PBEsol on HSE06 geometries predicts that substitutional Co (Co_Ge) in diamond-cubic germanium (space group No. 227) (at the measured lattice, charge -1, spin 1, about C3v symmetry, nucleus: Ge with 4 Ge at 2.45 to 2.46 Å, 6.14 Å from the atom with the most spin, mean of 3 alike) (remark: a mean over unlike nuclei or directions; sensitive to the k-mesh; the isotropic part lacks core polarization) has an isotropic ⁷³Ge hyperfine coupling a of -3.47 MHz and an axial ⁷³Ge hyperfine coupling b (A∥ = a + 2b) of 0.11 MHz.